r2SCAN+rVV10 gives the etch step (*O)3Si(OH) + HF(g) → (*O)3SiF + H2O(g) (HF replacing OH, with a neighbouring group of the surface as the proton's relay) on α-cristobalite SiO₂(101) with 4.9 Q3 silanols per nm² (surface unit cell of 1.63 nm²) a length of the newly formed Si-F bond in the product of 1.57 angstrom and a length of the newly formed O-H bond in the product of 0.96 angstrom.